Compound	Symmetry	Theory	Result
tetragonal Y2CoIn8	No. 123	DFT-r2SCAN	mean on-site force constant Φ_ii of Y 104 N/m; mean on-site force constant Φ_ii of Co 101 N/m; mean on-site force constant Φ_ii of In 80 N/m
KCuO2	Cmcm	DFT-r2SCAN	mean on-site force constant Φ_ii of K 46 N/m; mean on-site force constant Φ_ii of Cu 457 N/m; mean on-site force constant Φ_ii of O 217 N/m
L12 TiPd3	-	DFT-r2SCAN	mean on-site force constant Φ_ii of Ti 91 N/m; mean on-site force constant Φ_ii of Pd 153 N/m
orthorhombic Rb3TaO4	No. 62	DFT-r2SCAN	mean on-site force constant Φ_ii of Rb 39 N/m; mean on-site force constant Φ_ii of Ta 831 N/m; mean on-site force constant Φ_ii of O 204 N/m
monoclinic YAl3O6	No. 15	DFT-r2SCAN	mean on-site force constant Φ_ii of Y 232 N/m; mean on-site force constant Φ_ii of Al 411 N/m; mean on-site force constant Φ_ii of O 278 N/m
cubic Co3ZnC	No. 221	DFT-r2SCAN	mean on-site force constant Φ_ii of Co 181 N/m; mean on-site force constant Φ_ii of Zn 95 N/m; mean on-site force constant Φ_ii of C 298 N/m
orthorhombic Sr3GeTe4	No. 31	r2SCAN+rVV10	mean on-site force constant Φ_ii of Sr 66 N/m; mean on-site force constant Φ_ii of Ge 58 N/m; mean on-site force constant Φ_ii of Te 69 N/m
Rb2PtCl6	Fm-3m	r2SCAN+rVV10	mean on-site force constant Φ_ii of Rb 26 N/m; mean on-site force constant Φ_ii of Pt 435 N/m; mean on-site force constant Φ_ii of Cl 93 N/m
tetragonal ordered CuIn0.5Ga0.5Te2	No. 82	r2SCAN+rVV10	mean on-site force constant Φ_ii of Cu 69 N/m; mean on-site force constant Φ_ii of In 119 N/m; mean on-site force constant Φ_ii of Ga 120 N/m; mean on-site force constant Φ_ii of Te 128 N/m
CrVO3	R-3	r2SCAN+U	mean on-site force constant Φ_ii of Cr 345 N/m; mean on-site force constant Φ_ii of V 303 N/m; mean on-site force constant Φ_ii of O 226 N/m
Ag3(AsO4)2	P21/c	DFT-r2SCAN	mean on-site force constant Φ_ii of Ag 169 N/m; mean on-site force constant Φ_ii of As 655 N/m; mean on-site force constant Φ_ii of O 229 N/m
CuSbS3	R-3	r2SCAN+rVV10	mean on-site force constant Φ_ii of Cu 102 N/m; mean on-site force constant Φ_ii of Sb 203 N/m; mean on-site force constant Φ_ii of S 135 N/m
tetragonal HoPS4	No. 142	DFT-r2SCAN	mean on-site force constant Φ_ii of Ho 101 N/m; mean on-site force constant Φ_ii of P 400 N/m; mean on-site force constant Φ_ii of S 156 N/m
tetragonal Co2TeO6	No. 136	r2SCAN+U	mean on-site force constant Φ_ii of Co 482 N/m; mean on-site force constant Φ_ii of Te 687 N/m; mean on-site force constant Φ_ii of O 302 N/m
rhombohedral SrMg3(CO3)4	No. 155	DFT-r2SCAN	mean on-site force constant Φ_ii of Sr 145 N/m; mean on-site force constant Φ_ii of Mg 156 N/m; mean on-site force constant Φ_ii of C 920 N/m; mean on-site force constant Φ_ii of O 412 N/m
Lu2Ti2O7	C2/m	DFT-r2SCAN	mean on-site force constant Φ_ii of Lu 254 N/m; mean on-site force constant Φ_ii of Ti 504 N/m; mean on-site force constant Φ_ii of O 217 N/m
TaOBr2Cl	C2/m	r2SCAN+rVV10	mean on-site force constant Φ_ii of Ta 374 N/m; mean on-site force constant Φ_ii of O 225 N/m; mean on-site force constant Φ_ii of Br 93 N/m; mean on-site force constant Φ_ii of Cl 109 N/m
trigonal Sc4V2O9	No. 165	r2SCAN+U	mean on-site force constant Φ_ii of Sc 249 N/m; mean on-site force constant Φ_ii of V 277 N/m; mean on-site force constant Φ_ii of O 182 N/m
orthorhombic Ti3Rh5	No. 55	DFT-r2SCAN	mean on-site force constant Φ_ii of Ti 142 N/m; mean on-site force constant Φ_ii of Rh 151 N/m
CdGa4P4S	R3m	DFT-r2SCAN	mean on-site force constant Φ_ii of Cd 106 N/m; mean on-site force constant Φ_ii of Ga 167 N/m; mean on-site force constant Φ_ii of P 197 N/m; mean on-site force constant Φ_ii of S 147 N/m
rhombohedral Ba3MgUS6	No. 167	r2SCAN+rVV10	mean on-site force constant Φ_ii of Ba 73 N/m; mean on-site force constant Φ_ii of Mg 88 N/m; mean on-site force constant Φ_ii of U 185 N/m; mean on-site force constant Φ_ii of S 91 N/m
rhombohedral Co3B7O13I	No. 161	r2SCAN+U	mean on-site force constant Φ_ii of Co 144 N/m; mean on-site force constant Φ_ii of B 533 N/m; mean on-site force constant Φ_ii of O 422 N/m; mean on-site force constant Φ_ii of I 75 N/m
monoclinic ZnNiAlO4	No. 15	r2SCAN+U	mean on-site force constant Φ_ii of Zn 184 N/m; mean on-site force constant Φ_ii of Ni 421 N/m; mean on-site force constant Φ_ii of Al 305 N/m; mean on-site force constant Φ_ii of O 254 N/m
SrGeO3	Pm-3m	DFT-r2SCAN	mean on-site force constant Φ_ii of Sr 140 N/m; mean on-site force constant Φ_ii of Ge 368 N/m; mean on-site force constant Φ_ii of O 190 N/m
MgZn7O8	P3m1	DFT-r2SCAN	mean on-site force constant Φ_ii of Mg 215 N/m; mean on-site force constant Φ_ii of Zn 177 N/m; mean on-site force constant Φ_ii of O 205 N/m
tetragonal Ba3Sc2H2O5	No. 139	DFT-r2SCAN	mean on-site force constant Φ_ii of Ba 105 N/m; mean on-site force constant Φ_ii of Sc 272 N/m; mean on-site force constant Φ_ii of O 147 N/m; mean on-site force constant Φ_ii of H 27 N/m
Ni4Ge3Si	P21/m	DFT-r2SCAN	mean on-site force constant Φ_ii of Ni 147 N/m; mean on-site force constant Φ_ii of Ge 159 N/m; mean on-site force constant Φ_ii of Si 155 N/m
tetragonal ZrP2S6	No. 84	DFT-r2SCAN	mean on-site force constant Φ_ii of Zr 171 N/m; mean on-site force constant Φ_ii of P 383 N/m; mean on-site force constant Φ_ii of S 161 N/m
rhombohedral IrSF	No. 160	r2SCAN+rVV10	mean on-site force constant Φ_ii of Ir 388 N/m; mean on-site force constant Φ_ii of S 296 N/m; mean on-site force constant Φ_ii of F 79 N/m
cubic LiRuIn2	No. 225	DFT-r2SCAN	mean on-site force constant Φ_ii of Li 47 N/m; mean on-site force constant Φ_ii of Ru 104 N/m; mean on-site force constant Φ_ii of In 108 N/m
cubic TmRh3C	No. 221	DFT-r2SCAN	mean on-site force constant Φ_ii of Tm 127 N/m; mean on-site force constant Φ_ii of Rh 142 N/m; mean on-site force constant Φ_ii of C 177 N/m
orthorhombic Zr3WN6	No. 36	DFT-r2SCAN	mean on-site force constant Φ_ii of Zr 265 N/m; mean on-site force constant Φ_ii of W 807 N/m; mean on-site force constant Φ_ii of N 261 N/m